formula	space group	system	functional	remark	result
Hf1 Mo2 V8 W1	#156	at 10 GPa	LDA	-	density of states N(E) averaged over approximately E_F ± 0.4 eV 0.800 states/eV per atom
Al9 Mo1 Ni1 Ta1	#146	-	r2SCAN	-	density of states N(E) averaged over approximately E_F ± 0.4 eV 0.436 states/eV per atom
Hf3 Mo1 N8 Sc3	#166	-	r2SCAN	-	density of states N(E) averaged over approximately E_F ± 0.4 eV 0.327 states/eV per atom
Cr2 Pd3 Pt3	#69	spins ferromagnetic	HSE06	-	density of states N(E) averaged over approximately E_F ± 0.4 eV 0.658 states/eV per atom; DOS spin polarization near E_F 34.37 %; highest spin magnetic moment among all atomic sites 3.480 μB
N6 Nb5 Ta1	#146	-	LDA	-	density of states N(E) averaged over approximately E_F ± 0.4 eV 0.341 states/eV per atom
Au1 Cu1 Ta6	#123	on the lattice of Ta6AgAu	PBEsol	-	density of states N(E) averaged over approximately E_F ± 0.4 eV 0.893 states/eV per atom
As2 Ba1 Mn1 Ni1	#119	spins parallel	BEEF-vdW	-	density of states N(E) averaged over approximately E_F ± 0.4 eV 0.638 states/eV per atom; DOS spin polarization near E_F 42.05 %; highest spin magnetic moment among all atomic sites 3.262 μB
C18H12CuS12	#2	+1.5% biaxial strain in the (010) plane, other dimensions held	r2SCAN+D3(BJ)	-	density of states N(E) averaged over approximately E_F ± 0.4 eV 0.141 states/eV per atom; total energy per atom referenced to zero strain 1.115 meV atom⁻¹; average in-plane stress (σ_xx + σ_yy)/2 (tensile > 0) 0.837 GPa
Hf1 S6 Sn3 Te2	#156	-	HSE06+D3(BJ)	-	density of states N(E) averaged over approximately E_F ± 0.4 eV 0.121 states/eV per atom
Pb3SnHg2Te6	P3m1	-	OFR2	-	density of states N(E) averaged over approximately E_F ± 0.4 eV 0.317 states/eV per atom
Sr2NiO2Br2	I4/mmm	spins alternating (110) planes	rev-vdW-DF2	-	density of states N(E) averaged over approximately E_F ± 0.4 eV 0.634 states/eV per atom; highest spin magnetic moment among all atomic sites 0.000 μB; ΔE relative to the ferromagnetic (FM) start 19.03 meV per Ni atom
Mo3 Re1 S6 Te2	#8	at 6 GPa	rev-vdW-DF2	-	density of states N(E) averaged over approximately E_F ± 0.4 eV 0.256 states/eV per atom
Au1 Ni2 Zn9	#123	-	PBEsol	-	density of states N(E) averaged over approximately E_F ± 0.4 eV 0.307 states/eV per atom
Cu9 Ge1 Zn2	#123	-	MS0	-	density of states N(E) averaged over approximately E_F ± 0.4 eV 0.271 states/eV per atom
ordered Ta0.5Nb0.5Co2	#186	spins ferromagnetic	LDA	-	density of states N(E) averaged over approximately E_F ± 0.4 eV 1.460 states/eV per atom; highest spin magnetic moment among all atomic sites 0.000 μB
TaW3Se8	Pmm2	-0.8% biaxial strain in the (010) plane	rev-vdW-DF2	doubtful: the average over energy may be far from the value at the Fermi level itself, and can even change the other way	density of states N(E) averaged over approximately E_F ± 0.4 eV 0.317 states/eV per atom